{"formula": "GaS2", "sg": "P-1", "xc": "r2SCAN+rVV10", "V/N [Å³/atom]": 22.2}
{"formula": "Ba2NBr", "sg": "R-3m", "case": "electrons in the conduction band", "xc": "r2SCAN+SOC", "remark": "The undoped crystal's own electrons and holes change the coefficient by 10 μV/K or more up to 10¹⁸ per cm³ at 900 K, and the second set's often at heavier doping and lower temperature too. Those values hang on the gap, and on giving electrons and holes the same relaxation time. r2SCAN usually makes a gap too narrow. HSE06 gives these bands a gap of 1.90 eV", "Seebeck coefficient at 600 K and a carrier concentration of 1e+18 cm⁻³ [μV K⁻¹]": -623, "Seebeck coefficient at 600 K and a carrier concentration of 1e+19 cm⁻³ [μV K⁻¹]": -425, "Seebeck coefficient at 600 K and a carrier concentration of 1e+20 cm⁻³ [μV K⁻¹]": -233, "Seebeck coefficient at 600 K and a carrier concentration of 1e+21 cm⁻³ [μV K⁻¹]": -80}